{"compound": "W(110)/a-Al2O3/W(110) (+6.2 O/nm²)", "system": "O atom (bonded to 3 Al at 1.73 to 1.82 Å; 2.8 Å from the defect's centre; 3.3 Å into the amorphous Al2O3 from the electrode's outer plane) at N on O's site (1.2 Å outside the electrode's outer plane) in a stack", "method": "PBEsol ΔSCF on r2SCAN geometries", "remark": "atoms' shifts narrowly missed their lab check; one small model of the interface; the stack has a lower, rebuilt form; the oxide's binding energies are probably too high", "O 1s core-electron binding energy (CEBE) from the Fermi level, with one-line calibration to experiment [eV]": 531.86}
{"compound": "a-SiO2 (4.1 OH/nm²)", "system": "O atom (in CH5OSi; bonded to H and Si; accepting an H bond from O) of the adsorbed product of the step O-SiHMe(OEt)* + H2O → O-SiHMe(OH)* + EtOH (earlier: SiHMe(OEt)2 binds at O-H and loses OEt as EtOH), at a coverage of 0.69/nm²", "method": "r2SCAN ΔSCF on r2SCAN+rVV10 geometries", "remark": "its lab check passed, but had no case like this; one small patch, and a learned potential made the glass; the surface is metastable, as it has a lower form; the product may have lower forms", "EB(O 1s) (adsorbate-free surface E_vac = 0, calibrated to one experimental line) [eV]": 538.74, "ΔBE(O 1s) vs. the substrate peak [eV]": 0.53, "O 1s BE shift from the substrate line (initial-state part only) [eV]": 0.14, "core-hole screening contribution to the O 1s BE shift relative to the substrate signal [eV]": 0.39}
{"compound": "a-Ta2O5 (4.7 OH/nm²)", "system": "surface O atom (bonded to Ta, and to Al of the adsorbate; 1.2 Å below the adsorbate-free surface's top heavy atom) beside the adsorbed product of the step O-H* + O-AlMe2* → (O)2AlMe* + CH4 (earlier: AlMe3 monomer binds at O-H and loses Me as CH4), at a coverage of 0.79/nm²", "method": "r2SCAN ΔSCF on r2SCAN+rVV10 geometries", "remark": "its lab check passed, but had no case like this; one small patch, and a learned potential made the glass; the surface is metastable, as it has a lower form; the product may have lower forms", "EB(O 1s) (adsorbate-free surface E_vac = 0, calibrated to one experimental line) [eV]": 534.66, "ΔBE(O 1s) vs. the substrate peak [eV]": -0.58, "O 1s BE shift from the substrate line (initial-state part only) [eV]": -0.96, "core-hole screening contribution to the O 1s BE shift relative to the substrate signal [eV]": 0.38}
{"compound": "hydroxylated (0001) surface of α-Al2O3 with a bridging OH density of 15.3 nm⁻²", "system": "O atom (in CH3AlClO3; bonded to 2 O) of the adsorbed product of the step O-AlMeCl* + O3 → O-AlCl(CH2-OOOH)* (earlier: AlMe2Cl monomer binds at O-H and loses Me as CH4), at a coverage of 0.73/nm²", "method": "HSE06 ΔSCF on r2SCAN+rVV10 geometries", "remark": "its lab check passed, but had no case like this; the product may have lower forms; less sure, as electrons probably drifted into a level that the hole pulls down", "EB(O 1s) (adsorbate-free surface E_vac = 0, calibrated to one experimental line) [eV]": 539.08, "ΔBE(O 1s) vs. the substrate peak [eV]": 4.93}
{"compound": "clean W(110) surface", "system": "O atom (bonded to C, and to W of the surface) of intact adsorbed RuCpEt(CO)2, at a coverage of 0.88/nm²", "method": "r2SCAN ΔSCF on r2SCAN+rVV10 geometries", "remark": "its lab check passed, but had no case like this", "EB(O 1s) (EF = 0, calibrated to one experimental line) [eV]": 530.87}
{"compound": "amorphous HfO2 with 6.7 F per nm²", "system": "surface O atom (bonded to 3 Hf, and to Cl of the adsorbate; 2.6 Å below the adsorbate-free surface's top heavy atom) beside intact adsorbed ClF3, coverage 0.84 per nm²", "method": "HSE06 ΔSCF on r2SCAN+rVV10 geometries", "remark": "its lab check passed, but had no case like this; one small patch, and a learned potential made the glass; the surface is metastable, as it has a lower form; partly dissociated, with a bond stretched by over 18%; at best metastable, as a reacted form is lower", "EB(O 1s) (adsorbate-free surface E_vac = 0, calibrated to one experimental line) [eV]": 536.45, "ΔBE(O 1s) vs. the substrate peak [eV]": 0.82}
{"compound": "surface-hydroxylated anatase TiO2(001) (4.7 OH_t/nm²)", "system": "surface O atom (bonded to Ti, and to Ti of the adsorbate; 0.3 Å above the adsorbate-free surface's top heavy atom) beside the adsorbed product of the step O-Ti(OtBu)3* + H2O → O-Ti(OH)(OtBu)2* + tBuOH (earlier: Ti(OtBu)4 binds at O-H and loses OtBu as tBuOH), at a coverage of 0.78/nm²", "method": "PBEsol ΔSCF on r2SCAN+rVV10 geometries", "remark": "its lab check passed, but had no case like this; the real surface's full reconstruction is left out; the product may have lower forms", "EB(O 1s) (adsorbate-free surface E_vac = 0, calibrated to one experimental line) [eV]": 535.44, "ΔBE(O 1s) vs. the substrate peak [eV]": -0.24}
{"compound": "bare (111) surface of cubic bixbyite Y2O3", "system": "O atom (in CH3O; bonded to C, and to 2 Y of the surface) of reacted MeOH (split into CH3O (on Y) and H (on O)), at a coverage of 0.52/nm²", "method": "HSE06 ΔSCF on r2SCAN+rVV10 geometries", "remark": "its lab check passed, but had no case like this; other products may be lower", "EB(O 1s) (adsorbate-free surface E_vac = 0, calibrated to one experimental line) [eV]": 535.56, "ΔBE(O 1s) vs. the substrate peak [eV]": 1.81}
{"compound": "Ge(100)-(2×1), with one SH and one H on each dimer, and every SH on the same side of the row", "system": "O atom (in ClMoO2; bonded to Mo; one of 2 alike) of the adsorbed product of the step S-H* + MoO2Cl2 → S-MoO2Cl* + HCl, coverage 0.78 per nm²", "method": "HSE06 ΔSCF on r2SCAN+rVV10 geometries", "remark": "its lab check passed, but had no case like this; the product may have lower forms; less sure, as electrons probably drifted into a level that the hole pulls down", "EB(O 1s) (adsorbate-free surface E_vac = 0, calibrated to one experimental line) [eV]": 535.61}
{"compound": "hydroxylated β-Ga2O3(010), with 5.8 terminal OH and 5.8 bridging OH per nm²", "system": "surface O atom (bonded to H and 2 Ga, and to Zr of the adsorbate; donating an H bond to O; 1.7 Å below the adsorbate-free surface's top heavy atom) beside the adsorbed product of the step O-H* + Zr(NMe2)4 → O-Zr(NMe2)3* + HNMe2, coverage 0.73 per nm²", "method": "PBEsol ΔSCF on r2SCAN+rVV10 geometries", "remark": "its lab check passed, but had no case like this; the product may have lower forms", "EB(O 1s) (adsorbate-free surface E_vac = 0, calibrated to one experimental line) [eV]": 537.19, "ΔBE(O 1s) vs. the substrate peak [eV]": 1.42}
{"compound": "clean Cu(111) surface", "system": "O atom (bonded to C and Si; one of 2 alike) of intact adsorbed SiPh(OMe)3, at a coverage of 0.67/nm²", "method": "r2SCAN ΔSCF on r2SCAN+rVV10 geometries", "remark": "its lab check passed, but had no case like this; the hole is probably overscreened in this small cell; a charge-transfer final state, so the main line may lie higher", "EB(O 1s) (EF = 0, calibrated to one experimental line) [eV]": 533.20}
{"compound": "(2×2)-O/Ru(0001) (0.25 ML, hcp hollow)", "system": "O atom (in a molecule with no bond to the surface; bonded to C and Si) of intact adsorbed SiMe3(OMe), at a coverage of 0.99/nm²", "method": "PBEsol ΔSCF on r2SCAN+rVV10 geometries", "remark": "its lab check passed, but had no case like this", "EB(O 1s) (EF = 0, calibrated to one experimental line) [eV]": 531.98}